crystal; case; method; remark; result
As2Se3 with an amorphous structure; reaction As-As + HCl → As-Cl + H-As of one molecule with one As-As bond, at one 2.52 Å bond picked as typical, with the attacked As bonded to 2 Se and 1 As, and the leaving As to 2 Se and 1 As at angles of 93° and 106° to the bond, in the product; r²SCAN+rVV10; a learned potential made the glass; "partial charge of the attacked arsenic from Bader analysis 0.69 e; Bader charge on the leaving As atom 0.65 e; Bader charge on the Cl atom of the molecule -0.53 e; partial charge (Bader) on the transferred H -0.22 e"
N in-diffusion at the Si-terminated (021) surface of C49-TiSi2; axes a < c < b, 1.2 N atoms/nm², from its most stable site on the surface to that up to 2.37 Å deep; r²SCAN+rVV10 + harmonic transition-state theory on rescaled rev-vdW-DF2 geometries and vibrations; "not checked against measurements; the real surface would probably be partly covered by its own adatoms"; "log₁₀ rate constant (s⁻¹) at 200 °C -14.9; log₁₀ rate constant (s⁻¹) at 300 °C -10.0; log₁₀ rate constant (s⁻¹) at 400 °C -6.6"
gallium mononitride; Be–F complex (Be_Ga–F_i), charge -1, spin 1/2, about Cs symmetry, nucleus: Ga with 4 N at 1.96 to 1.97 Å, 2.46 Å from the atom with the most spin; DD-PBE0 on HSE06 geometries; -; "⁶⁹Ga quadrupolar coupling constant CQ 5.40 MHz; Voronoi spin population of the atom 0.004 electrons"
(0001) surface of α-quartz SiO2 bearing 9.7 geminal silanols per nm²; band of the O-H stretch of weakly hydrogen-bonded OH bonded to Si (one mode per cell) at the reacting site after the step O-H* + HfCl4 → O-HfCl3* + HCl, cell area 1.4 nm²; PBEsol; "not checked against measurements; the product may have lower forms; rough, from few k-points"; IIR per cell (in-plane, x + y) 320 km/mol